Formula	Space group	Case	Theory	Remark	Result
MgGaAlO4	Cm	neutral Mg-on-Ga antisite, 28-atom cell	r2SCAN meta-GGA	-	average outward breathing displacement of the defect's nearest neighbours 0.054 angstrom; maximum host-atom displacement 0.078 angstrom
Sr2AgGeSi2	Fmmm	neutral Ge-on-Si antisite, 24-atom cell	r2SCAN meta-GGA	-	average outward breathing displacement of the defect's nearest neighbours 0.052 angstrom; maximum host-atom displacement 0.072 angstrom
LiCdPSe$_{4}$	I$\bar{4}$	Cd$_{\mathrm{Li}}$[0], 35-atom cell	r2SCAN meta-GGA	-	average outward breathing displacement of the defect's nearest neighbours 0.111 angstrom; maximum host-atom displacement 0.182 angstrom
MgZn$_{2}$S$_{2}$Se	P3m1	V$_{\mathrm{Mg}}$[0] (next to 4 S), 48-atom cell	r2SCAN meta-GGA	-	average outward breathing displacement of the defect's nearest neighbours 0.010 angstrom; maximum host-atom displacement 0.059 angstrom
Hf$_{2}$CoAl$_{3}$	P6$_{3}$/mmc	V$_{\mathrm{Hf}}$[0], 36-atom cell	DFT (PBEsol)	-	average outward breathing displacement of the defect's nearest neighbours 0.016 angstrom; maximum host-atom displacement 0.153 angstrom
Ti$_{2}$WCu	P4/mmm	V$_{\mathrm{Ti}}$[0], 32-atom cell	r2SCAN meta-GGA	doubtful: a label or description may not fit the structure that was computed	average outward breathing displacement of the defect's nearest neighbours -0.011 angstrom
Mg$_{14}$GaSn	P4/mmm	Ga$_{\mathrm{Mg}}$[0] (site 4 of 5), 32-atom cell	r2SCAN meta-GGA	-	average outward breathing displacement of the defect's nearest neighbours -0.046 angstrom; maximum host-atom displacement 0.074 angstrom
CaP$_{2}$O$_{4}$H$_{4}$	C2/c	V$_{\mathrm{P}}$[0], 44-atom cell	r²SCAN+D3(BJ)	-	average outward breathing displacement of the defect's nearest neighbours -0.728 angstrom; maximum host-atom displacement 2.026 angstrom
AgCuAl6	Fm-3m	neutral Al vacancy, 32-atom cell	r2SCAN meta-GGA	-	average outward breathing displacement of the defect's nearest neighbours -0.038 angstrom; maximum host-atom displacement 0.135 angstrom
Ti$_{12}$AgIn$_{3}$	P4/mmm	V$_{\mathrm{In}}$[0] (site 1 of 2), 32-atom cell	r2SCAN meta-GGA	-	average outward breathing displacement of the defect's nearest neighbours -0.050 angstrom; maximum host-atom displacement 0.076 angstrom
ZrCuGa	Imm2	Cu$_{\mathrm{Ga}}$[0], 24-atom cell	r2SCAN meta-GGA	-	average outward breathing displacement of the defect's nearest neighbours 0.004 angstrom; maximum host-atom displacement 0.101 angstrom
RbMnCl$_{3}$	Pm$\bar{3}$m	V$_{\mathrm{Cl}}$[0], 40-atom cell	DFT (PBEsol)	-	average outward breathing displacement of the defect's nearest neighbours 0.116 angstrom; maximum host-atom displacement 0.174 angstrom
Sr2LaCu9	C2/m	neutral La-on-Sr antisite, 36-atom cell	r2SCAN meta-GGA	-	average outward breathing displacement of the defect's nearest neighbours -0.020 angstrom; maximum host-atom displacement 0.049 angstrom
TiTa2Nb6	C2/m	neutral Ti vacancy, 36-atom cell	r2SCAN meta-GGA	-	average outward breathing displacement of the defect's nearest neighbours -0.032 angstrom; maximum host-atom displacement 0.126 angstrom
RbTlC2O6	R-3	neutral C vacancy, 30-atom cell	HSE06 hybrid DFT	-	average outward breathing displacement of the defect's nearest neighbours -0.454 angstrom; maximum host-atom displacement 1.155 angstrom
TiNbCo$_{6}$	Fm$\bar{3}$m	V$_{\mathrm{Nb}}$[0], 32-atom cell	r2SCAN meta-GGA	-	average outward breathing displacement of the defect's nearest neighbours -0.108 angstrom; maximum host-atom displacement 0.108 angstrom
Cd2ZnS2Te	P3m1	neutral Te-on-Cd antisite (site 1 of 4), 36-atom cell	r2SCAN meta-GGA	-	average outward breathing displacement of the defect's nearest neighbours 0.190 angstrom; maximum host-atom displacement 0.266 angstrom
Ta2Nb4As3P3	Imm2	neutral Ta vacancy (next to 2 As and 4 P), 48-atom cell	r2SCAN meta-GGA	-	average outward breathing displacement of the defect's nearest neighbours -0.024 angstrom; maximum host-atom displacement 0.105 angstrom
MnPd$_{5}$	Amm2	V$_{\mathrm{Pd}}$[0] (site 1 of 3), 36-atom cell	DFT (PBEsol)	-	average outward breathing displacement of the defect's nearest neighbours -0.041 angstrom; maximum host-atom displacement 0.092 angstrom
Ta₂NbWRu₂	No. 65	neutral Ta vacancy (VTa), 24-atom cell	r2SCAN meta-GGA	-	average outward breathing displacement of the defect's nearest neighbours 0.030 angstrom; maximum host-atom displacement 0.124 angstrom
TaNi$_{7}$	P$\bar{6}$m2	V$_{\mathrm{Ni}}$[0] (site 2 of 3), 24-atom cell	r2SCAN meta-GGA	-	average outward breathing displacement of the defect's nearest neighbours -0.023 angstrom; maximum host-atom displacement 0.104 angstrom
Ag$_{9}$Zn$_{2}$Ga	P4/mmm	V$_{\mathrm{Zn}}$[0], 24-atom cell	r2SCAN meta-GGA	-	average outward breathing displacement of the defect's nearest neighbours -0.016 angstrom; maximum host-atom displacement 0.077 angstrom
Sr$_{4}$Ca$_{3}$Au$_{2}$	C2/m	V$_{\mathrm{Sr}}$[0] (15-fold site), 27-atom cell	r2SCAN meta-GGA	-	average outward breathing displacement of the defect's nearest neighbours 0.013 angstrom; maximum host-atom displacement 0.157 angstrom
Sc10In3Sb3	P-62m	neutral Sb vacancy, 32-atom cell	r2SCAN meta-GGA	-	average outward breathing displacement of the defect's nearest neighbours -0.013 angstrom; maximum host-atom displacement 0.103 angstrom